Simulation summary

crystal & system & theory & remark & lowest-formation-energy charge state across the whole amorphous InGaZnO4 band gap [e] \\
\hline
O vacancy with added H near the amorphous Al2O3/amorphous InGaZnO4 interface & a-InGaZnO4 side of interface 1, d = 0.2 Å & r2SCAN & one site in one model; shallow levels aren't counted; the passivant doesn't stay bonded at the defect; its depth differs with its charge & 3 \\
Sn on the Ga site near the a-SiO2/a-InGaZnO4 heterointerface (interface model 2) & a-InGaZnO4 side of interface 1, d = 2.5 Å & r2SCAN & one site in one model; shallow levels aren't counted; includes a wider rearrangement of the stack & 1 \\